Calculated properties

low-density a-InGaZnO<sub>4</sub> (ρ = 4.75 g/cm³), Zn atom (bonded to 3 O at 1.87 to 1.95 Å), pristine, quenched model 4; HSE06 on r²SCAN geometries (remark: such values missed their lab check; a learned potential made the glass); nuclear quadrupole coupling constant C_Q of ⁶⁷Zn 49.3 MHz
amorphous In-Ga-Zn oxide (In:Ga:Zn = 1:1:4), Zn atom (bonded to 3 O; to 4 O without the defect; 1.52 Å from the defect) at an O vacancy (charge 0; the missing O was bonded to 1 Ga and 3 Zn; nearest metals Zn at 1.5 Å, Ga at 1.6 Å, Zn at 2.2 Å, Zn at 2.6 Å and Zn at 2.8 Å); r2SCAN (remark: such values missed their lab check; a learned potential made the glass; includes a lasting rearrangement of the glass); nuclear quadrupole coupling constant C_Q of ⁶⁷Zn 24.5 MHz; electric field gradient asymmetry parameter 0.35